First-principles data

Within PBE+rVV10L, a neutral germanium-site vacancy (V_Ge) (site 1 of 2) in ordered Ge0.75Si0.25O2 (space group C2/m) (48-atom cell, chemical potentials of the pure elements) (remark: doubtful: it includes the strain energy of another functional's geometry) is found to have a ΔE_f of 10.92 eV. tungsten mononitride (space group P6_3mc) was studied in r2SCAN, where its average DOS within approximately ±0.4 eV of the Fermi level equals 0.632 states/eV per atom. NiVSi (space group F-43m) was studied in optB86b-vdW (remark: doubtful: it includes the strain energy of another functional's geometry), where its enthalpy of formation equals -0.31 eV atom⁻¹. Within HSE06, a neutral nitrogen-site vacancy (V_N) (site 3 of 4) in ordered Ge1.5Sn1.5N4 (space group C2) (simulation box of 28 atoms) is found to have a calculated widest DOS gap near the Fermi level E_F of 1.177 eV and a calculated E_gap (HOMO-LUMO) of 0.000 eV. Within PBEsol, ordered Cd0.5Hg0.5S0.5Se0.5 (space group R3m) is found to have an a of 4.228 angstrom, a c lattice constant of 20.75 angstrom, a ρ of 6.576 g cm⁻³, a nearest-neighbor distance averaged over all atoms of 2.570 angstrom and a separation of the closest pair of atoms of 2.547 angstrom. Within PBEsol, the (0001) surface of SnO2 (space group P3221) (14.6 Å film) is found to have a γ_surf of 0.56 J m⁻². Within PBEsol, the (110) surface of NaSi2N3 (space group Cmc21) (9.5 Å film) is found to have a conduction band minimum below the vacuum level of 1.40 eV. A gallium-for-germanium substitution (Ga_Ge) in GeSi2 (space group P-3m1) (in-plane biaxial strain of +1%, (0001) orientation (pseudocubic {111}), 1-in-8 substitution) was studied in PBEsol, where its calculated widest DOS gap near the Fermi level E_F equals 0.350 eV and its calculated E_gap (HOMO-LUMO) equals 0.000 eV. A neutral Al vacancy (site 1 of 6) in Ti2TaNbAl12 (space group Pmmm) (32-atom cell, from the pure elements) was studied in rSCAN (remark: doubtful: it includes the strain energy of another functional's geometry), where its ΔE_f equals 2.52 eV. Within PBE, ordered Mg0.5Zn0.5Se (space group P3m1) (remark: without LO-TO splitting) is found to have a highest optical phonon frequency at Γ of 281 cm^-1. A neutral Se vacancy (next to 3 Nb) in WNbS2Se2 (space group P3m1) (24-atom cell) was studied in PBE+D3(BJ), where its average DOS within approximately ±0.4 eV of the Fermi level equals 0.264 states/eV per atom. Within r2SCAN, Mo3Ti3C2N4 (space group P3m1) is found to have an a of 2.928 angstrom and a c lattice constant of 16.33 angstrom. Within PBE, a neutral molybdenum-site vacancy (v_Mo) in MoTaV2C4 (space group C2/m) (32-atom cell, chemical potentials of the pure elements) (remark: doubtful: it includes the strain energy of another functional's geometry) is found to have a ΔE_f of 2.50 eV. Within PBE, a neutral arsenic-site vacancy (V_As) (site 3 of 3) in In6N2As3Sb (space group P3m1) (simulation box of 36 atoms) is found to have a calculated E_gap (HOMO-LUMO) of 0.000 eV. A sheet of BiNaAsBr (space group R3m) (1-layer) was studied in r2SCAN (remark: doubtful), where its ionization potential equals 4.15 eV. Within r2SCAN, Nb2TaCN2 (010) (space group Imm2) (slab thickness = 8.8 Å) is found to have a workfunction of 2.84 eV. Within PBE+D3(BJ), a neutral tin-site vacancy (V_Sn) (next to 4 Sn) in ordered Ge0.125Sn0.875 (space group P-43m) (simulation box of 32 atoms) is found to have an average DOS within approximately ±0.4 eV of the Fermi level of 0.314 states/eV per atom. A sheet of ordered Sn0.5Ge0.5SSe (space group Pm) (1-layer) was studied in r²SCAN+D3(BJ) (remark: doubtful), where its ionization potential equals 6.43 eV. A neutral Ba vacancy in C15 Laves phase BaPd2 (space group Fd-3m) (24-atom cell) was studied in PBEsol, where its average DOS within approximately ±0.4 eV of the Fermi level equals 0.327 states/eV per atom. Within LDA, PtSn2SSe5 (space group Cm) is found to have a hole effective mass m_h* harmonically averaged over directions of 0.332 m0. K2AgNbS4 (space group Fddd) was studied in MS2 (remark: doubtful), where its electron band mass equals 1.67 m0. Within PET-OMat-S (machine-learned potential), ZnAuLa2 (space group P4/mmm) (remark: without LO-TO splitting) is found to have a highest optical phonon frequency at Γ of 108 cm^-1. A germanium-for-aluminum substitution (Ge_Al) in Al2Ni (space group I4/mmm) (site fraction 1/18) was studied in TPSS (remark: doubtful: it includes the strain energy of another functional's geometry), where its ΔE_sub equals 0.75 eV. Within r2SCAN, FeB-type titanium monosilicide (100) (space group Pnma) (slab thickness = 16.3 Å) is found to have an average DOS within approximately ±0.2 eV of the Fermi level of 0.467 states/eV per atom. NbTaO5 (space group P2/m) was studied in LDA, where its a equals 5.588 angstrom, its cell length b equals 3.503 angstrom, its c lattice constant equals 11.75 angstrom and its ∠(a, c) of the conventional cell equals 90.00 degrees. ordered ScIn0.5Ga0.5O3 (space group R3) was studied in MACE-MPA-0 (machine-learned potential), where its B_0 equals 167 GPa. Sn4P4IBr3 (space group P1) was studied in rev-vdW-DF2 (remark: doubtful: it includes the strain energy of another functional's geometry), where its mixing energy relative to SnPI and SnPBr in the Cm structure equals 0.293 meV atom⁻¹. Within HSE06@PBE, a selenium-for-iodine substitution (Se_I) in Ba2OI2 (space group Ibam) (x_Se = 12.5%) is found to have a calculated widest DOS gap near the Fermi level E_F of 2.210 eV, a calculated E_gap (HOMO-LUMO) of 1.640 eV, a total magnetization of the cell of 1 μB and a largest on-site spin moment of 0.290 μB. A neutral S vacancy (next to 2 Nb and 1 W) in a sheet of NbWS4 (36-atom cell) was studied in r2SCAN, where its average DOS within approximately ±0.4 eV of the Fermi level equals 0.421 states/eV per atom. θ-aluminum(III) oxide (001) (slab thickness = 16.5 Å) was studied in r2SCAN, where its γ_surf equals 1.73 J m⁻². Experiment gives Al2O3 (phase not stated) a mean surface energy of 0.905 J/m² (polycrystal). Within PBEsol, a neutral zinc-site vacancy (V_Zn) in Zn2MgO3 (space group P-3m1) (+3% biaxial strain in the (0001) plane (cubic {111}), 24-atom supercell, referenced to the pure elements) is found to have a ΔE_f of 4.70 eV. ordered MgGe0.5Sn0.25Si0.25N2 (space group P1) was studied in GLLB-SC, where its calculated electronic band gap equals 4.28 eV.